monoclinic lead copper selenide Pb<sub>5</sub>Cu<sub>2</sub>Se<sub>6</sub> (space group C2/m, No. 12), wavelength: 248 by HSE06 with independent particles -> absorption coefficient at 248 nm on HSE06's bands 125.00 per μm, electronic permittivity by independent particles on HSE06's bands 14.10